Relaxed structures from a DFT study of the aqueous cleavage of the Si-Br bond of Si(SiH3)3-Br (a cluster model of silicon after a halogen's etch) by water; no further explicit waters

They can include metastable forms and fragments. Learned potentials proposed many of the starting structures.

The reactants' complex (1 Br, 11 H, 1 O and 4 Si atoms, singlet), relaxed in B3LYP-D4 in a continuum of water:
17
pbc="F F F"
Si 2.354 -0.088 0.198
Si 0.207 0.624 -0.417
Si -0.987 -0.824 -1.827
Si -1.053 1.733 1.221
Br 0.774 2.452 -1.779
O -0.503 -1.596 1.168
H 3.13 -0.353 -1.043
H 3.024 1.006 0.95
H 2.343 -1.315 1.031
H -2.361 -1.035 -1.304
H -0.295 -2.135 -1.921
H -1.084 -0.242 -3.192
H -2.149 2.474 0.543
H -1.641 0.813 2.225
H -0.177 2.714 1.913
H -0.133 -2.46 0.926
H -1.448 -1.766 1.307

The products' complex (1 Br, 11 H, 1 O and 4 Si atoms, singlet), relaxed in B3LYP-D4 in a continuum of water:
17
pbc="F F F"
Si -0.982 -1.638 1.362
Si 0.028 0.095 0.135
Si -0.968 0.466 -1.963
Si 0.285 2.082 1.361
Br 1.954 -2.133 -2.625
O 1.691 -0.418 -0.235
H -2.374 -1.225 1.671
H -0.235 -1.867 2.625
H -0.993 -2.885 0.555
H -0.013 1.161 -2.861
H -1.444 -0.795 -2.577
H -2.131 1.351 -1.694
H -1.065 2.522 1.793
H 1.136 1.83 2.551
H 0.909 3.127 0.51
H 2.337 -0.6 0.476
H 1.866 -1.072 -1.084
